formula  space group  case  theory  remark  result
B diffusion along the Σ7 (321)[-111] symmetric tilt grain boundary in bcc W  -  -  GGA-PBEsol  the same calculation in r2SCAN missed its lab check  relative energy of substitutional B, referenced to the most stable B state there 1.81 eV; energy of the B interstitial relative to the lowest-energy B configuration there 0.00 eV
zinc-blende GaAs  F-43m  O on As's site next to Sn on Ga's site, charge +1, spin 1/2, about C3v symmetry  DD-PBE0 on HSE06 geometries  this charge is never the stable one  total spin-up minus spin-down population of the As atoms 0.41 electrons; total spin-up minus spin-down population of the Ga atoms 0.14 electrons; total spin-up minus spin-down population of the O atoms 0.10 electrons; total spin-up minus spin-down population of the Sn atoms 0.35 electrons
amorphous phase of In-Ga-Zn-O with 3:1:2 cation stoichiometry  -  Ga atom (bonded to 4 O; 3.09 Å from the defect) at interstitial H (charge +1; as a hydroxyl; nearest metals Zn at 2.4 Å, Zn at 2.5 Å, Zn at 2.7 Å, Zn at 2.8 Å and Ga at 3.1 Å)  HSE06 on r²SCAN geometries  such values missed their lab check; a learned potential made the glass  gallium-71 quadrupolar coupling C_Q 18.0 MHz
clean (010) surface of the β polymorph of Ga₂O₃  -  band of the Si-O stretch of O bonded to two Ga and Si (one mode per cell) at the reacting site after the step SiMe3(NMe2) → SiMe3* + NMe2*, lateral cell size 1.4 nm²  r²SCAN+rVV10  the product may have lower forms  average length of the bonds undergoing the stretching vibration 1.694 Å; longitudinal Cartesian force constant between the bonded atoms 17.4 eV/Å²; fraction of the band's vibrational character from the assigned motion 57 %
bare Co(0001)  -  Al atom (bonded to 2 C, and to 3 Co of the surface) of intact adsorbed AlEt3, coverage 1.19 per nm²  r²SCAN ΔSCF on r²SCAN+rVV10 geometries  its lab check passed, but had no case like this; partly dissociated, with a bond stretched by over 18%; its calibration, in a metal, may not carry over; at best metastable, as a reacted form is lower  Al 2p3/2 core-level binding energy (CLBE, Fermi-level reference, aligned to one measured peak) 72.38 eV
fluorinated rutile TiO2(110), with 5.2 terminal F and 5.2 bridging F per nm²  -  etch step *TiF + *O + HF(g) + H2O(g) → *TiF-F + *O-H + H2O(g) (HF splitting its H-F bond over TiF and O, with H2O as the proton's relay), 1.15 nm² cell  rev-vdW-DF2//r²SCAN+rVV10  not checked against measurements; a better way to the gas may need less; sensitive to the slab's thickness; the product is barely a minimum; the surface is metastable, as it has a lower form  desorption energy of the product molecule 0.61 eV
interstitial H in amorphous In-Mg-O with an In/Mg atomic ratio of 5/1  -  -  HSE  a learned potential made the glass; probably too shallow; leaves out levels buried in the valence band  standard deviation among sites of the filled Kohn-Sham level of hydrogen, charge state -1 0.21 eV
C_Ti in the outermost atomic layer of Ti(0001)  -  C displaced from the lattice site after relaxation  rev-vdW-DF2  magnetic, but relaxed without spin  height of C relative to the top atomic plane of the clean surface -0.85 Å; displacement Δr of C from its nominal lattice site 1.79 Å; nearest-neighbor C–Ti distance 2.04 Å; net Bader charge of C -1.81 e; maximum host-atom displacement Δr_max 0.27 Å
amorphous MgSiO3  -  one Ar atom, at one cell's bottleneck, in a ring of 3 Mg, 3 Si and 6 O atoms, centred 2.03 Å from the nearest atom of the undisturbed glass, closest contact Ar to O 2.60 Å  r²SCAN+rVV10  not checked against measurements; a learned potential made the glass; bonds of the glass change; one of the path's saddles is unconfirmed, so the barrier may be too low; a lower path may be missing  activation energy for permeation, from the gas phase to the top of the easiest path through the glass 3.89 eV; diffusion activation energy ED (maximum along the most favourable pathway through the glass, measured from the most stable site) 3.64 eV; change in the permeation barrier due to zero-point motion 0.03 eV
clean (110)-oriented In₀.₅Ga₀.₅As surface  -  S atom (bonded to H and C, and to Ga of the surface) of intact adsorbed EtSH, areal coverage of 0.69 per square nanometer  PBEsol ΔSCF on r²SCAN+rVV10 geometries  not checked against measurements; the alloy is an ordered stand-in  S 2p3/2 core-level shift relative to S bonded to H and C in gas-phase ethanethiol -0.81 eV
α-cristobalite SiO₂(101) surface with 4.9 single silanol groups per nm²  -  N atom (in C6H18N3Zr; bonded to 2 H and Zr; accepting an H bond from O) of the adsorbed product of the step O-Zr(NEtMe)3* + NH3 → O-Zr(NH2)(NEtMe)2* + HNEtMe (earlier: Zr(NEtMe)4 binds at O-H and loses NEtMe as HNEtMe), areal coverage of 0.61 per square nanometer  r²SCAN+rVV10  the product may have lower forms  shortest N–H bond length 1.01 Å; length of the longest nitrogen–hydrogen bond 1.02 Å; N-Zr bond distance 2.13 Å; accepted H-bond length (H···acceptor, O donor) 1.65 Å; Δz above the uppermost heavy atom of the adsorbate-free surface 1.5 Å
amorphous In-Ga mixed oxide with a molar In-to-Ga ratio of 1:2  -  Ga atom (bonded to 4 O at 1.86 to 1.92 Å), quenched, defect-free, sample ID 3  r²SCAN with semicore states  such values missed their lab check; a learned potential made the glass  gallium-71 quadrupolar coupling C_Q -12.3 MHz
h-BN  P63/mmc  Mg on B's site next to a vacancy of N, at the measured lattice, charge -1, spin 1/2, about Cs symmetry, nucleus: N with 3 B at 1.46 to 1.55 Å, 1.55 Å from the atom with the most spin, mean of 2 alike  HSE  -  ¹⁴N principal hyperfine coupling constant (smallest in magnitude) 0.81 MHz; intermediate-magnitude principal value of the ¹⁴N hyperfine tensor -2.67 MHz; largest-magnitude principal value of the ¹⁴N hyperfine tensor -2.88 MHz; core contribution to A_iso(¹⁴N) -0.69 MHz
rocksalt-structured MgO/ZnO superlattice with (111) interfaces  -  single P3̄m1 domain at 0 K, 2 then 1 cation planes repeated, cell clamped at its stress-free dimensions, pseudocubic axes c ≥ b ≥ a  GGA-PBEsol  not checked against measurements; r2SCAN+rVV10 misses the rise in permittivity seen in real (Be,Mg)O films  isotropic average of the static dielectric tensor 14.2; out-of-plane static dielectric constant 12.8; static dielectric constant along a 14.2; static dielectric constant along b 14.2; c-axis static dielectric constant 14.2
Mo  Im3̄m, No. 229  cleavage along a (100) plane doped with Pt at Mo sites, Γ_Pt = 2.52 nm⁻² (1 per 4 primitive 2D cells), cell charge q = 0, cleaved between atomic planes spaced by 1.58 Å  PBEsol on rescaled r²SCAN geometries  the same calculation in r2SCAN missed its lab check; may be of another magnetic state  relaxed ΔW_sep per Pt atom (bulk-to-surface E_seg, negative if embrittling) -2.19 eV; relative change in relaxed work of separation with respect to the pure crystal -12.7 %
MgZnSe₂  P4̄m2, No. 115  substitutional P impurity at the Se site (P_Se), alloy with ordered site occupancies  HSE  the host's gap may be too narrow; not checked against measurements  E(0/-1) - E_VBM 1.01 eV; E_CBM - E(0/-1) 1.93 eV
wet-etch reaction in which aqueous HF₂⁻ breaks the Si-Si bond of silicon modeled as a SiH₂(SiH₃)-SiH₃ cluster  -  with 6 extra explicit water molecules and 1 M etchant, via an associative route  ωB97M-V/SMD//B3LYP-D4  this method missed its lab check; in ωB97M-V/SMD it lies below a neighboring minimum, so is no barrier from that side  relative Gibbs energy of TS4 (2 H transfers, 25 °C, separated reactants taken as zero) 97.5 kJ mol⁻¹
Pca2₁ HfO₂:C (1.56% anion-site substitution, 1.56% of O sites vacant for charge compensation)  -  unstressed Hf₃₂CO₆₂ supercell, single-domain, long axis labelled 1, positive 3 along the polarization relative to the fluorite parent phase  HSE  not checked against measurements  piezoelectric strain coefficient d33 -1.0 pm/V; piezoelectric strain coefficient d31 -3.8 pm/V; piezoelectric strain coefficient d32 -1.2 pm/V; piezoelectric strain coefficient d15 -2.8 pm/V; piezoelectric strain coefficient d24 6.7 pm/V; d33,f of a substrate-clamped film along the c axis -2.33 pm/V
aqueous conversion of [Bi(NO3)2(H2O)4]⁺ (distorted dodecahedral, singlet, ligand bound by 4 O) to [Bi(NO3)2(H2O)5]⁺ (dodecahedral, singlet, ligand bound by 3 O)  -  balanced by liquid water; ligand, in any protonation state: nitrate  LC-ωPBE-D3(BJ)/SMD//B3LYP-D4 with no outer waters  not checked against measurements  standard Gibbs energy change (ΔG°, 25 °C) 9.7 kJ mol⁻¹
thermal ALD of NiSi on Ni/Si-terminated NiSi(010) (axes b < a < c) from NiCp2, then SiHCl3, then H2  -  doses: 10 Pa for 2 s then 100 Pa for 10 s then 100 Pa for 10 s, with 5 s purges  a mean-field microkinetic model on optB88-vdW//rev-vdW-DF2 (worse than guessing on published processes)  this model missed its lab check; growth from the precursor alone may be false; the model has no sink for the precursor's carbon, so any that stays limits growth; some by-products' volatility is assumed; saturation is unsure, as dense layers rebuild the surface; self-limited growth, off the film's composition  net Ni growth per cycle at 400 °C 3.1 atoms/nm²; net Si growth per cycle at 400 °C 1.2 atoms/nm²
interstitial Mo in amorphous TiSi₂O₆  -  charge 0 e, most stable site in each amorphous cell, cell-averaged  r²SCAN  this method missed its lab check; a learned potential made the glass; charge or spin leaves the guest in some cells; an electronic state is unsure  nearest-neighbour distance from Mo 2.00 Å
amorphous phase of In-Ga-Zn-O with 1:1:4 cation stoichiometry  -  Zn atom (bonded to 5 O at 1.97 to 2.41 Å), quenched, defect-free, sample ID 6  r²SCAN with semicore states  such values missed their lab check; a learned potential made the glass  ⁶⁷Zn NMR quadrupolar coupling parameter C_Q 17.4 MHz
MgZn₃Se₄  P4̄3m, No. 215  W interstitial (Wᵢ), alloy with ordered site occupancies  HSE  a lower state may be missing; this method missed its lab check on levels  zero-phonon line (ZPL) for electron capture at q = +3 1.70 eV; Franck–Condon shift for electron capture at charge +3 0.27 eV; mean phonon energy ħω for electron capture at q = +3 25 meV; lower bound on the Huang–Rhys factor S for electron capture in charge state +3 10.9; classical barrier for nonradiative electron capture in the +3 charge state 1.85 eV; luminescence peak if a centre of charge +3 captures an electron radiatively 1.42 eV
Zn₂SnO₄ (P₄₁₂₂) doped with 1.5×10^21 cm^-3 Ce on Sn sites (12.5% substitution)  -  periodic dopants in charge state q = 0, undoped lattice parameters from r2SCAN, w/o SOC  LAK on r²SCAN geometries  not checked against measurements  doping-induced valence band edge shift (aligned at the host cores) 0.001 eV; unfolded spectral weight of the valence band maximum 96 %; VBM weight on Ce 0.7 %; host-core-aligned shift of the conduction band minimum (CBM) with doping 0.202 eV; Bloch spectral weight of the CB edge 87 %; Ce-projected weight of the conduction-band edge 2.6 %
rearranged form of bare β-Si3N4(0001)  -  one impact of a neutral 5 eV O atom, incident along the normal, on a line that passes 1.78 Å from N 0.8 Å below the top and 0.46 Å from Si 1.9 Å below the top, slab at 0 K, depths below the host's highest atom, negative above it  r²SCAN molecular dynamics  the total energy wasn't well conserved; one trajectory, not a mean  potential energy change ΔV at 1.1 fs along the trajectory -0.18 eV; potential energy change ΔV at 9.1 fs along the trajectory -0.39 eV; potential energy change ΔV at 16.8 fs along the trajectory -0.40 eV; potential energy change ΔV at 24.8 fs along the trajectory -0.35 eV; potential energy change ΔV at 31.3 fs along the trajectory 3.49 eV; potential energy change ΔV at 40.2 fs along the trajectory 1.29 eV
amorphous phase of InGaZnO₄ (270 K/ps quench)  -  O atom (bonded to 2 Ga and 1 Zn; 3.34 Å from the defect) at interstitial H (charge +1; as a hydroxyl; nearest metals Zn at 2.3 Å, Zn at 2.5 Å, Ga at 2.7 Å, Ga at 3.0 Å and In at 3.0 Å)  r²SCAN  such values missed their lab check; a learned potential made the glass  ¹⁷O quadrupole coupling constant (C_Q) 4.94 MHz; ηQ 0.34
vapor-phase ligand redistribution TaI₅ + Al(N(CH₃)₂)3 → Ta(N(CH₃)₂)I4 + Al(N(CH₃)₂)2I  -  -  ωB97M-V//ωB97X-D3(BJ)  -  κ_Eck at 100 °C for the highest-lying TS 1; κ_Eck at 200 °C for the highest-lying TS 1; κ_Eck at 300 °C for the highest-lying TS 1; κ_Eck at 400 °C for the highest-lying TS 1
Al₈SbAs₇  F4̄3m, No. 216  substitutional Pb impurity at the Al site (Pb_Al), ordered alloy, 16e Wyckoff site, 4-fold As coordination, average bond length 2.48 Å  DD-RSH-CAM  -  shortest Pb–As separation, defect charge +1 2.67 Å; Δr(Pb) from the lattice site, q = +1 0.05 Å; shortest Pb–As separation, defect charge 0 2.75 Å; Δr(Pb) from the lattice site, q = 0 0.03 Å; shortest Pb–As separation, defect charge -1 2.81 Å; Δr(Pb) from the lattice site, q = -1 0.41 Å
fluorinated wurtzite ZnO(10-10), with 11.9 F per nm²  -  ligand transfer F* + SiF3Cl → Cl* + SiF4, which hands Cl to a top Zn atom (originally bonded to 4 F and 1 O), 1.34 nm² cell  RPBE//r²SCAN+rVV10  r2SCAN+rVV10 missed its lab check on barriers; a higher saddle may lie on the way; other bonds change too; the product has a lower form; the saddle covers only a later part of the step; the saddle may be that of another motion; the surface is metastable, as it has a lower form  effective activation energy Ea,eff (largest uphill climb from any state to a later one, desorption included) 1.85 eV
hydroxyl-covered (0001) plane of α-phase Al₂O₃ with 15.3 × 10¹⁴ bridging OH groups per cm²  -  ordered monolayer of the aminosilane C15H36N2Si (O-H* + R-SiMe2(NMe2) → O-SiMe2R* + HNMe2, R = 11-aminoundecyl)  optB88-vdW on rev-vdW-DF2 geometries  not checked against measurements; a small difference, which magnifies errors  reaction energy ΔEr per molecule inserted into the monolayer (from 2.04 to 2.56 molecules/nm², negative if downhill) -1.3 eV; reaction energy ΔEr per molecule inserted into the monolayer (from 2.56 to 3.41 molecules/nm², negative if downhill) 1.9 eV
RuTi  Pm3̄m, No. 221  N bound to the Ru vacancy  RPBE on rescaled r²SCAN geometries  not checked against measurements  log₁₀ cv for 50% N trapping at 100 °C (cv in vacancies per host atom) -21.9; log₁₀ cv for 50% N trapping at 400 °C (cv in vacancies per host atom) -12.3; log₁₀ cv for 50% N trapping at 800 °C (cv in vacancies per host atom) -7.9
HfZrO₄  Pc, No. 7  pair made of a substitutional Ti impurity at the Hf site and a substitutional La impurity at the Zr site (Ti_Hf–La_Zr), polar orthorhombic phase, Hf and Zr in alternate (001) planes, charge -2, spin 1/2, about C1 symmetry, nucleus: Zr with 7 O at 2.05 to 2.26 Å, 3.47 Å from the atom with the most spin  HSE  not checked against measurements  CQ(⁹¹Zr) 30.3 MHz; quadrupolar asymmetry parameter ηQ 0.59